## gaseous Bi(SH), name: (sulfanyl)bismuth
ωB97M-V//ωB97X-D3(BJ) results
ΔE_relax (cation, neutral geometry → cation geometry): -0.07 eV
anion relaxation energy (E_relaxed − E_neutral geometry): -0.06 eV

## diamond cubic Si in Fd-3m, (N_i + C_Si) complex, charge 0, spin 1/2, about C1 symmetry, nucleus: N with 3 Si at 1.73 to 1.79 Å, part of the defect, 1.73 Å from the atom with the most spin
HSE results
p contribution to the site's PAW-sphere spin magnetisation: 0.008 electrons

## wurtzite GaN in P6_3mc, Sn_Ga center, 1E20 defects/cc, defect charge +1, free-carrier scattering off
PBEsol (partly with r2SCAN force constants) + T-matrix and Boltzmann transport results
remark: the same calculation in r2SCAN missed its lab check on dopants that give free carriers
⟨τph-def⁻¹⟩ at 1 THz (mass difference only): 0.026 ns⁻¹
⟨τph-def⁻¹⟩ at 1.5 THz (mass difference only): 0.15 ns⁻¹
⟨τph-def⁻¹⟩ at 2 THz (mass difference only): 0.55 ns⁻¹
⟨τph-def⁻¹⟩ at 3 THz (mass difference only): 5.6 ns⁻¹
⟨τph-def⁻¹⟩ at 4 THz (mass difference only): 41 ns⁻¹
⟨τph-def⁻¹⟩ at 6 THz (mass difference only): 19 ns⁻¹

## α-Al2O3 in R-3c, N on O's site next to N on O's site, charge +2, spin 1, about C1 symmetry, nucleus: O with 4 Al at 1.85 to 2.01 Å, 3.24 Å from the atom with the most spin
DD-PBE0 on HSE06 geometries results
¹⁷O A_iso: -5.59 MHz
anisotropic part b of the ¹⁷O hyperfine interaction (A∥ = a_iso + 2b): -2.33 MHz
¹⁷O NQCC: 2.34 MHz
local spin population from Voronoi analysis: 0.024 electrons

## IrAl in Pm-3m, randomly placed Al vacancies, 6.1 defects per 100 lattice sites, i.e. 12% of the Al sublattice
GGA-PBEsol results
theoretical density: 13.8 g/cm³
volume change relative to the perfect crystal with the same number of lattice sites (uncertainty at least 0.5 percentage points): -3.2 %

## He–Hf pair (neutral atoms, isolated), Φ = V/VC, with VC the bare-nucleus Coulomb repulsion, lowest electronic state found
scalar-relativistic r2SCAN results
remark: not checked against measurements; lacks spin-orbit coupling, which matters here
screening function at r = 3.25 Å: 0.000120

## O(2×2)/Ru(0001) surface with hcp-site O at 1/4 ML coverage, surface Ru atom (bonded to 9 Ru, and to Br of the adsorbate; 1.2 Å below the adsorbate-free surface's top heavy atom) beside intact adsorbed HBr, adsorption density 0.99 nm⁻²
RPBE ΔSCF on r2SCAN+rVV10 geometries results
remark: at best metastable, as a reacted form is lower
Ru 3d5/2 binding energy (referenced to the Fermi level, calibrated to one measured line): 279.63 eV
Ru 3d5/2 binding energy shift relative to the substrate peak: -0.37 eV

## the gas-phase reaction [InMe2(vinyl)]2 → 2 InMe2(vinyl)
a collision-limit estimate on PBE0-D3(BJ) results
remark: not checked against measurements; at the collision or kT/h limit
log10(k∞,max/s⁻¹) at 400 °C: 13.1